Calculated properties

Calculations on Eu<sub>2</sub>AlTaO<sub>6</sub> (R-3) with GGA-PBE yield a volume of 12.0 Å³/atom.